Computed values

formula, symmetry, case, functional, result
monoclinic Au2CrPd3, "P2/m, #10", "Co_{Pd} defect (next to 6 Au, 2 Cr and 4 Pd), substitution level 1/12", DFT (r2SCAN), energy of substitution 0.61 eV
orthorhombic BrCdCl3Na2, "Amm2, #38", -, PET-OMAD-S (machine-learned potential), E_f -1.50 eV/atom